Formula  Space group  System  Theory  Remark  Result  measured
TaTiCo₆Al₄  Pmm2, No. 25  under biaxial strain of -1.5% in the (001) plane, other dimensions fixed  DFT-PBE  -  average nearest-neighbor distance 2.495 Å; minimum distance from Ta to its nearest neighbors 2.519 Å; maximum distance from Ta to its first-shell neighbors 2.543 Å  -
CaSn₃O₄  Cm, No. 8  -  rev-vdW-DF2  -  theoretical min. direct gap 1.141 eV  -
stage-1 rubidium graphite  -  -  DFT-PBE  doubtful  electronic DOS in a window of about ±0.4 eV centered on the Fermi energy 0.188 states/eV per atom  -
Ga₂S₂Te  I4₁md, No. 109  +2.4% biaxial strain parallel to (001)  HSE06@PBE  -  theoretical min. direct gap 3.077 eV  -
molybdenum mononitride  P6₃/mmc, No. 194  under biaxial strain of +2% in the (0001) plane, other dimensions fixed  DFT (LDA)  without LO-TO splitting  highest phonon wavenumber at q = 0 (without LO–TO splitting) 589 cm⁻¹  -
Nb₂GeO₂  -  two-dimensional (2D) nanosheet  SCAN  -  electronic DOS in a window of about ±0.2 eV centered on the Fermi energy 0.590 states/eV per atom  -
bcc elemental iron  -  +3% biaxial strain parallel to (001)  DFT-PBE  doubtful  spin polarization near the Fermi level 24.51 %; mean biaxial stress (tension positive) 6.182 GPa  -
ThGa  Pnma, No. 62  -0.75% axial strain in the [001] direction  DFT-PBEsol  -  theoretical E_gap 0.00 eV  -
Cu2FeGeTe4  I-42m  at 4 GPa  DFT-PBE  -  electronic DOS in a window of about ±0.2 eV centered on the Fermi energy 0.417 states/eV per atom; spin polarization near the Fermi level -27.72 %; maximum spin magnetic moment on a single atom 2.663 μ_B  -
NiAs-type chromium monoantimonide  -  -  DFT-PBE  -  magnetic moment 1.33 μ_B/atom  -
Ba2TiPbO6  Fm-3m  -  DFT-PBEsol  -  ΔEf -2.50 eV atom⁻¹  -
tin antimonide  P4/mmm, No. 123  +1.5% strain along [110], no Poisson relaxation  WC  -  electronic DOS in a window of about ±0.2 eV centered on the Fermi energy 0.557 states/eV per atom; applied uniaxial stress (σ > 0 for tension) 1.207 GPa  -
Pb₃HfTi₂O₉  Cm, No. 8  -  DFT (LDA)  -  directionally averaged hole effective mass (harmonic mean) 0.504 m0; G_VRH 43.90 GPa; Young's modulus (Voigt–Reuss–Hill average) 118.1 GPa; Poisson's ratio (Hill) 0.345; polycrystalline longitudinal sound velocity 4.502 km s⁻¹  -
HfZrC2  Fd-3m  -  RPBE  doubtful: it includes the strain energy of another functional's geometry  configurational energy (R3̄m ordering taken as zero) -0.025 meV atom⁻¹  -
Mn2PtPdNi4  Pmmm  -  DFT-PBEsol  -  D_calc 11.13 g/cm³; average nearest-neighbor distance 2.567 Å; lattice parameter along the a axis 3.625 Å; length of lattice vector b 3.653 Å; lattice parameter c 7.279 Å; average nearest-neighbor distance at the 12-coordinate Mn site 2.573 Å  -
HfZr₂NbN₄  R3m, No. 160  +1.5% axial strain in the [0001] direction  DFT-PBEsol  -  average volume per atom 11.4 Å3/atom  -
Sr₂ScNbO₆  P4/mmm, No. 123  -  MACE-MPA-0 (machine-learned potential)  -  second-order elastic constant C44 66.41 GPa; Poisson's ratio (Hill) 0.260; polycrystalline longitudinal sound velocity 7.265 km s⁻¹; vt (polycrystal) 4.138 km s⁻¹; θD^el 570.7 K  -
ordered Sn₀.₅Ge₀.₅Se₂  P2₁/c, No. 14  -0.8% axial strain in the [010] direction  DFT-PBEsol  -  lattice parameter along the a axis 6.774 Å; length of lattice vector b 6.596 Å; lattice parameter c 6.930 Å; D_calc 5.471 g/cm³; average nearest-neighbor distance 2.563 Å; minimum distance from Ge to its nearest neighbors 2.759 Å  -
rock-salt indium mononitride  Fm3̄m, No. 225  +1.6% axial strain in the [001] direction  DFT-PBEsol  -  lowest ω_opt(Γ) (< 0 if imaginary) 221.6 cm⁻¹  -
ScBN₂  P3m1, No. 156  -  DFT-PBEsol  -  theoretical min. direct gap 2.040 eV  -
ordered Ge₀.₂₅Si₀.₇₅  Pmn2₁, No. 31  +1.5% biaxial strain parallel to (001)  DFT-r2SCAN  -  strain-induced change in total energy 4.808 meV atom⁻¹; mean biaxial stress (tension positive) 2.494 GPa  -
YLuAl2O6  I-42m  at 20 GPa  PET-OMat-S (machine-learned potential)  without LO-TO splitting  highest phonon wavenumber at q = 0 (without LO–TO splitting) 874 cm⁻¹  -
In₂AlSb₂As  P3m1, No. 156  -  DFT-PBEsol  -  D_calc 5.200 g/cm³; average nearest-neighbor distance 2.639 Å; lattice parameter along the a axis 4.428 Å; lattice parameter c 10.81 Å; average nearest-neighbor distance at the 4-coordinate Sb site 2.751 Å  -
Mn3AgN  P-4m2  -  HSE03  -  maximum spin magnetic moment on a single atom 3.353 μ_B  Mn3AgN (Pm-3m): ordered moment = 3.1 μB (for Mn)
TaWMo₂P₄  Amm2, No. 38  -  DFT-PBEsol  -  electronic DOS in a window of about ±0.2 eV centered on the Fermi energy 0.455 states/eV per atom  -
MnInGaO₄  R3m, No. 160  -  DFT-PBE  not the ground state  ΔEf -1.57 eV atom⁻¹  -
Pb₂ScVO₆  Amm2, No. 38  at the lattice parameters of Pb₂ScNbO₆  HSEsol  -  theoretical min. direct gap 3.409 eV  -
Zn₂HgS₂Se  Cm, No. 8  -  Stillinger-Weber (force field)  -  lowest ω_opt(Γ) (< 0 if imaginary) 77.68 cm⁻¹  -
CaPbHfTiO₆  Pm, No. 6  -  DFT-r2SCAN  doubtful: the cell's symmetry or starting geometry may have kept it from a lower structure  lattice parameter along the a axis 4.176 Å; length of lattice vector b 3.972 Å; lattice parameter c 7.922 Å; D_calc 7.199 g/cm³  -
ordered Ga₀.₇₅Al₀.₂₅As  Cm, No. 8  +1% biaxial strain parallel to (001)  GFN1-xTB (tight binding)  -  strain-induced change in total energy 1.331 meV atom⁻¹; mean biaxial stress (tension positive) 0.891 GPa  -
Ca₂SnTiO₆  P4/mmm, No. 123  -  DFT-HSE06  -  theoretical min. direct gap 3.963 eV  -
Mn3Ru3In2C2  P-4m2  -  DFT-PBEsol  -  electronic DOS in a window of about ±0.2 eV centered on the Fermi energy 0.670 states/eV per atom; spin polarization near the Fermi level -26.62 %; maximum spin magnetic moment on a single atom 1.921 μ_B  -